Calculated properties

vacancy-ordered double perovskite Cs2PtCl6 [Fm-3m]; r²SCAN; heat of formation -1.53 eV atom⁻¹
GeSn2N4 [P2_1/m, No. 11]; MACE-MPA-0 (machine-learned potential); heat of formation 0.14 eV atom⁻¹
Cd4Se3S [Pm-3m, No. 221]; GGA-PBE; heat of formation -0.47 eV atom⁻¹
CuO [P42/mmc]; GGA-PBE (remark: doubtful); heat of formation -0.54 eV atom⁻¹; vs experiment: CuO (C2/c): formation enthalpy -37.1 kcal/mol (298 K)